## 9R lithium, +2% strain applied along the [0001] axis
PET-MAD-S 1.6 (machine-learned potential) results
lowest zone-centre optic mode frequency (negative when imaginary): 102.2 cm⁻¹

## MgV4O8 (space group #216)
revPBE results
net magnetic moment μ: 0.44 μB per atom

## vanadium pentoxide, nanosheet, uniaxial ε = +1.2% along the shortest lattice translation
DFT (PBE) results
EA: 6.74 eV

## InAl7 (space group #123)
PET-OMAD-S (machine-learned potential) results
elastic stiffness coefficient c44: 29.71 GPa

## WMoO6 (space group #11)
DFT (PBE) results
average volume per atom: 14.5 A^3/atom

## InBAsSb (space group #25), +1% biaxial (001) strain at constant perpendicular cell length
PET-MAD-S 1.6 (machine-learned potential) results
remark: doubtful: it relaxed to a cell whose proportions differ from the given one's by over 8%
strain-induced change in total energy: 1.935 meV atom⁻¹
average in-plane normal stress (+ tensile, − compressive): 1.346 GPa

## SnSi2C3 (space group P3m1), -3% biaxial strain in the (0001) plane
DFT (PBE) results
lattice parameter a: 3.159 Å
lattice parameter c: 8.385 Å
ρ: 4.834 g/cm3
mean nearest-neighbour distance: 1.818 Å
shortest Si nearest-neighbour distance: 1.829 Å
first-shell Si bond distance (max.): 1.942 Å

## rutile TiO2 (space group P42/mnm)
WC results
lowest zone-centre optic mode frequency (negative when imaginary): 83.70 cm⁻¹

## CdInAlO4 (space group #160), +2% strain applied along the [11-20] axis
PBEsol+D3 results
remark: doubtful: the differences between the cells may be largely numerical noise or rounding
harmonic mean of the directional hole effective masses: 2.685 m_0

## NbCoAl (space group #38), +0.5% strain applied along the [010] axis
DFT (PBEsol) results
lattice parameter a: 7.862 Å
unit-cell edge length b: 5.002 Å
lattice parameter c: 8.366 Å
ρ: 7.220 g/cm3
mean nearest-neighbour distance: 2.481 Å
shortest Nb nearest-neighbour distance: 2.671 Å

## H12CuGeN2O6 (space group #2)
r²SCAN+D3(BJ) results
harmonic mean of the directional hole effective masses: 2.148 m_0
maximum site-projected spin moment: 0.644 μ_B

## RhCu3 (space group #65), ε_biax = +1.5% in the (001) plane
DFT (PBEsol) results
N(E) within ~0.2 eV of E_F: 0.733 states/eV per atom
average Fermi velocity: 3.825 10⁵ m/s
strain-induced change in total energy: 4.330 meV atom⁻¹
average in-plane normal stress (+ tensile, − compressive): 4.154 GPa